Calculated properties

r2SCAN+rVV10 shifted to the HSE06 gap run on K3Pm2TbSe6 (C2/m) finished: refractive index at long wavelengths = 2.29, electronic permittivity = 5.25, refractive index at 589 nm = 2.45, birefringence at long wavelengths = 0.135, birefringence at 589 nm = 0.189, Abbe number = 10
r2SCAN+rVV10 shifted to the HSE06 gap run on Nb3I7Br (Cm) finished: refractive index at long wavelengths = 3.01, electronic permittivity = 9.05, refractive index at 589 nm = 3.22, birefringence at long wavelengths = 0.549, birefringence at 589 nm = 0.726, onset of direct absorption at 1 per μm = 1.00 eV
r2SCAN+rVV10 shifted to the HSE06 gap run on Cs2SiCl5F (I4mm) finished: refractive index at long wavelengths = 1.67, electronic permittivity = 2.79, refractive index at 589 nm = 1.69, birefringence at long wavelengths = 0.019, birefringence at 589 nm = 0.021, Abbe number = 52
r2SCAN+rVV10 shifted to the HSE06 gap run on Rb2Ag2HfTe4 (C222) finished: refractive index at long wavelengths = 2.48, electronic permittivity = 6.14, refractive index at 589 nm = 2.75, birefringence at long wavelengths = 0.026, birefringence at 589 nm = 0.064, onset of direct absorption at 1 per μm = 2.62 eV
r2SCAN+rVV10 shifted to the HSE06 gap run on HfSnSe3 (Pnma) finished: refractive index at long wavelengths = 3.06, electronic permittivity = 9.37, refractive index at 589 nm = 3.65, birefringence at long wavelengths = 0.147, birefringence at 589 nm = 0.529, onset of direct absorption at 1 per μm = 1.87 eV
r2SCAN+rVV10 shifted to the HSE06 gap run on Rb2HfBr5F (I4mm) finished: refractive index at long wavelengths = 1.79, electronic permittivity = 3.21, refractive index at 589 nm = 1.83, birefringence at long wavelengths = 0.060, birefringence at 589 nm = 0.070, Abbe number = 26
r2SCAN+rVV10 shifted to the HSE06 gap run on Sr3GaP3 (Cmce) finished: refractive index at long wavelengths = 2.78, electronic permittivity = 7.74, refractive index at 589 nm = 3.27, birefringence at long wavelengths = 0.100, birefringence at 589 nm = 0.272, onset of direct absorption at 1 per μm = 1.75 eV
r2SCAN+rVV10 shifted to the HSE06 gap run on CH4N4O2 (Fdd2) finished: refractive index at long wavelengths = 1.77, electronic permittivity = 3.14, refractive index at 589 nm = 1.82, birefringence at long wavelengths = 0.372, birefringence at 589 nm = 0.424, Abbe number = 23
r2SCAN+rVV10 shifted to the HSE06 gap run on RbBiZn2Br8 (R-3) finished: refractive index at long wavelengths = 2.03, electronic permittivity = 4.12, refractive index at 589 nm = 2.12, birefringence at long wavelengths = 0.011, birefringence at 589 nm = 0.015, Abbe number = 16
r2SCAN+rVV10 shifted to the HSE06 gap run on C12H12EuNaO12 (C2221) finished: refractive index at long wavelengths = 1.65, electronic permittivity = 2.71, refractive index at 589 nm = 1.69, birefringence at long wavelengths = 0.183, birefringence at 589 nm = 0.210, onset of direct absorption at 1 per μm = 2.54 eV
r2SCAN shifted to the HSE06 gap run on KNa2GaO3 (Pnma) finished: refractive index at long wavelengths = 1.65, electronic permittivity = 2.73, refractive index at 589 nm = 1.68, birefringence at long wavelengths = 0.024, birefringence at 589 nm = 0.026, Abbe number = 32
r2SCAN shifted to the HSE06 gap run on CsGaH4 (P42/nmc) finished: refractive index at long wavelengths = 1.60, electronic permittivity = 2.56, refractive index at 589 nm = 1.63, birefringence at long wavelengths = 0.001, birefringence at 589 nm = 0.001, Abbe number = 33
r2SCAN+U+rVV10 shifted to the HSE06 gap run on Fr2MoBr6 (Fm-3m) finished: refractive index at long wavelengths = 2.08, electronic permittivity = 4.34, refractive index at 589 nm = 2.00, onset of direct absorption at 1 per μm = 1.48 eV, computed onset above band gap = 0.20 eV, onset of direct absorption at 10 per μm = 3.69 eV
r2SCAN shifted to the HSE06 gap run on K2NpSnO6 (Fm-3m) finished: refractive index at long wavelengths = 2.05, electronic permittivity = 4.20, refractive index at 589 nm = 2.12, Abbe number = 20, onset of direct absorption at 1 per μm = 4.06 eV, computed onset above band gap = 0.77 eV
r2SCAN shifted to the HSE06 gap run on Al3BC (P63/mmc) finished: refractive index at long wavelengths = 3.17, electronic permittivity = 10.1, refractive index at 589 nm = 3.56, birefringence at long wavelengths = 0.389, birefringence at 589 nm = 0.653, onset of direct absorption at 1 per μm = 2.65 eV
r2SCAN+rVV10 shifted to the HSE06 gap run on CsCoZrSe3 (P21/m) finished: refractive index at long wavelengths = 2.83, electronic permittivity = 7.99, refractive index at 589 nm = 3.15, birefringence at long wavelengths = 0.658, birefringence at 589 nm = 0.906, onset of direct absorption at 1 per μm = 1.15 eV
r2SCAN+U+rVV10 shifted to the HSE06 gap run on Li2Mn(SO4)2·2H2O (P21/c) finished: refractive index at long wavelengths = 1.58, electronic permittivity = 2.49, refractive index at 589 nm = 1.59, birefringence at long wavelengths = 0.020, birefringence at 589 nm = 0.020, Abbe number = 80
r2SCAN shifted to the HSE06 gap run on KAuF4 (I4/mcm) finished: refractive index at long wavelengths = 1.57, electronic permittivity = 2.46, refractive index at 589 nm = 1.58, birefringence at long wavelengths = 0.085, birefringence at 589 nm = 0.092, Abbe number = 47
r2SCAN shifted to the HSE06 gap run on BiPdTeO6 (P-31c) finished: refractive index at long wavelengths = 2.48, electronic permittivity = 6.14, refractive index at 589 nm = 2.35, birefringence at long wavelengths = 0.228, birefringence at 589 nm = 0.101, onset of direct absorption at 1 per μm = 1.92 eV
r2SCAN shifted to the HSE06 gap run on Ca2Ge(PO4)2·2H2O (P-1) finished: refractive index at long wavelengths = 1.75, electronic permittivity = 3.05, refractive index at 589 nm = 1.77, birefringence at long wavelengths = 0.035, birefringence at 589 nm = 0.037, Abbe number = 42
r2SCAN+rVV10 shifted to the HSE06 gap run on RbKNa2S2 (P4mm) finished: refractive index at long wavelengths = 1.85, electronic permittivity = 3.41, refractive index at 589 nm = 1.91, birefringence at long wavelengths = 0.026, birefringence at 589 nm = 0.030, Abbe number = 17
r2SCAN shifted to the HSE06 gap run on Ag2MgTiS4 (I-4) finished: refractive index at long wavelengths = 2.49, electronic permittivity = 6.22, refractive index at 589 nm = 2.77, birefringence at long wavelengths = 0.065, birefringence at 589 nm = 0.087, onset of direct absorption at 1 per μm = 2.77 eV
r2SCAN shifted to the HSE06 gap run on CuP2O6 (C2/c) finished: refractive index at long wavelengths = 1.54, electronic permittivity = 2.36, refractive index at 589 nm = 1.55, birefringence at long wavelengths = 0.103, birefringence at 589 nm = 0.113, Abbe number = 57
r2SCAN+U shifted to the HSE06 gap run on Rb2NaCeBr6 (P21/c) finished: refractive index at long wavelengths = 1.62, electronic permittivity = 2.61, refractive index at 589 nm = 1.63, birefringence at long wavelengths = 0.004, birefringence at 589 nm = 0.004, Abbe number = 51